First-principles data

cubic calcium fluoride, complex formed by substitutional Y on the Ca site and a native F interstitial (Y_Ca–Fᵢ), charge 0, atom: F with 3 Ca at 2.26 to 2.41 Å, 1 Y at 2.28 Å and 1 F at 2.41 Å, 2.3 Å from the defect by r2SCAN ΔSCF (remark: such values missed their lab check, which had only other elements) -> ΔBE(F 1s) vs. defect-free bulk 0.36 eV, F 1s BE shift due to initial-state effects, relative to the perfect lattice 0.41 eV, final-state term of the F 1s CLS (referenced to the defect-free bulk) -0.05 eV
monoclinic hafnium dioxide (P2₁/c, No. 14), complex formed by substitutional Sn on the Hf site and substitutional W on the Hf site (Sn_Hf–W_Hf), charge 0, spin 1, about C1 symmetry, nucleus: Hf with 7 O at 2.05 to 2.25 Å, 3.42 Å from the atom with the most spin by r2SCAN on HSE06 geometries -> N↑ − N↓ in the atom's Voronoi cell 0.006 electrons
corundum (aluminium oxide), complex formed by substitutional C on the Al site and substitutional La on the Al site (C_Al–La_Al), charge -1, atom: O with 1 C at 1.38 Å, 2 Al at 1.95 Å and 1 La at 2.20 Å, 1.4 Å from the defect by PBEsol ΔSCF on r2SCAN geometries (remark: such values missed their lab check) -> ΔBE(O 1s) vs. defect-free bulk 0.71 eV
HCHO* decomposition to HCO* + H* over Ru(0001) in the presence of coadsorbed ethylcyclopentadienyl (EtCp) at 1.9 nm⁻², 1.59 nm² cell by optB88-vdW//rev-vdW-DF2 (remark: the same calculation in rev-vdW-DF2 missed its lab check on clean surfaces' barriers; an adsorbed state may be short-lived) -> Ea,rev (from separately adsorbed products) 0.43 eV
niobium(IV) carbide (NbC) (Fm3̄m, No. 225), Rh diffusion via vacancies, on Nb's site, paired with a vacancy of Nb by optB86b-vdW on r2SCAN geometries (remark: not checked against measurements) -> Eb(solute–vacancy), with Eb > 0 for attraction 0.22 eV
MFM capacitor at V = 0 (film: Pca21 ZrO₂ (001), both electrodes: Cu (111)), 8 cation planes thick, fcc Cu strained to fit the film, abrupt single-domain model, polarization counted from cubic fluorite by LDA on r2SCAN+rVV10 geometries (remark: the same calculation in r2SCAN+rVV10 missed its lab check; includes any change in the interface's bonding) -> change in electron Schottky barrier height on polarization reversal (P away from minus toward the electrode) -0.66 eV
amorphous GaZnO_x (Ga/Zn = 5/1), Ga atom (neighbours O at 1.83, 1.85 and 1.87 Å; H at 1.55 Å; nearest metal Ga at 3.08 Å; 1.55 Å from the defect) at an O vacancy holding one H (charge -1; as H on metal; the missing O was bonded to 3 Ga and 1 Zn; nearest metals Ga at 1.6 Å, Ga at 1.7 Å, Ga at 2.3 Å, Zn at 2.6 Å and Ga at 3.4 Å) by r2SCAN ΔSCF (remark: not checked against measurements; a learned potential made the glass; metals trap two of the electrons; without the cell's charged background, about 0.2 eV higher per unit of positive charge) -> Ga 2p BE shift vs. mean Ga BE of the defect-free film -0.32 eV
Ge(111) with a single hydrogen atom chemisorbed on each first-layer germanium atom, etch step (*Ge)SiH2(OH) + H2O(g) → *GeH + SiH2(OH)2(g) (H2O breaking the last Si-Ge back bond), 1.25 nm² cell by rev-vdW-DF2//r2SCAN+rVV10 (remark: not checked against measurements) -> E_ads of the reactant (negative if bound) -0.37 eV, reaction energy ΔEr (free reactants → free products) -0.55 eV, reaction energy before product desorption (relative to isolated reactants) -0.78 eV, desorption energy E_des of the volatile product 0.23 eV